DFT results

Calculations on HI surface species on an Al3Ta(110) slab with aluminum termination with rev-vdW-DF2 (remark: some starts fell apart, so it may be short-lived) yield an I–H bond length in the adsorbate of 1.65 Å.
Calculations on HI on Si-terminated tetragonal WSi2(112) with rev-vdW-DF2 (remark: some starts fell apart, so it may be short-lived) yield an I–H bond length in the adsorbate of 1.68 Å.
With rev-vdW-DF2, we obtain for HI adsorbed on Al-terminated Al3Ti(110) (remark: some starts fell apart, so it may be short-lived) an I–H bond length in the adsorbate of 1.65 Å.